Calculated properties

Rb3ReO5 [P3121]
functional: r2SCAN
ΔE$_{f}$: -2.0 eV per atom

KBa2USe5 [Immm]
functional: r²SCAN+rVV10
mean atoms-in-molecules (AIM) basin volume for K: 26.5 Å³
mean atoms-in-molecules (AIM) basin volume for Ba: 29.4 Å³
mean atoms-in-molecules (AIM) basin volume for U: 19.0 Å³
mean atoms-in-molecules (AIM) basin volume for Se: 41.9 Å³

C14H8Br2N2O2Re [P-1]
functional: r²SCAN+rVV10
occupation n_2p per N atom: 3.3
occupied N 2p band center relative to the valence band maximum: -5.82 eV
occupation n_1s per H atom: 0.6
occupied H 1s band center relative to the valence band maximum: -6.73 eV
occupation n_5d per Re atom: 5.6
occupied Re 5d band center relative to the valence band maximum: -2.82 eV

AST-type O$_{2}$Si [Fm$\bar{3}$m]
functional: r2SCAN
⟨q$_{Bader}$⟩(Si): 3.37 e
⟨q$_{Bader}$⟩(O): -1.69 e

AuBa$_{6}$N [P$\bar{3}$1m]
functional: r²SCAN+rVV10
DOS(E$_{F}$): 1.04 per eV per atom

Al$_{4}$IrPd$_{3}$ [P4/mmm]
functional: r2SCAN
stiffness coefficient c$_{11}$: 277 GPa
stiffness coefficient c$_{12}$: 130 GPa
stiffness coefficient c$_{13}$: 171 GPa
stiffness coefficient c$_{33}$: 203 GPa
stiffness coefficient c$_{44}$: 104 GPa
stiffness coefficient c$_{66}$: 95.7 GPa

KO$_{5}$SiTa [C2/c]
functional: r2SCAN
ΔE$_{f}$: -2.9 eV per atom

CHfSnTi [P$\bar{3}$m1]
functional: r2SCAN
average volume per atom: 16 Å3/atom

ClF$_{2}$InPb [P2$_{1}$/m]
functional: r²SCAN+rVV10
electron density-of-states effective mass: 2.7 m_0
N$_{c}$ at room temperature: 1.1e+20 per cm³
energy offset of the second conduction band from the first: 0.00 eV
hole effective mass: 1.7 m_0
hole density-of-states effective mass: 4.4 m_0
N$_{v}$ at room temperature: 2.3e+20 per cm³

SrRhZnSi2 [I-4m2]
functional: r2SCAN
stiffness coefficient c$_{11}$: 164 GPa
stiffness coefficient c$_{12}$: 60.4 GPa
stiffness coefficient c$_{13}$: 70.6 GPa
stiffness coefficient c$_{33}$: 143 GPa
stiffness coefficient c$_{44}$: 67.8 GPa
stiffness coefficient c$_{66}$: 41.2 GPa

B$_{3}$PdPt$_{6}$ [P1]
functional: r2SCAN
computed E$_{gap}$ with SO coupling: 0.00 eV

ordered BiSBr$_{0.5}$Cl$_{0.5}$ [Pmm2]
functional: r²SCAN+rVV10
energy above the convex hull: 61 meV atom⁻¹
cohesive energy (E$_{coh}$): 3.02 eV per atom
ρ: 5.69 g/cm³
formation energy with SOC: -0.561 eV per atom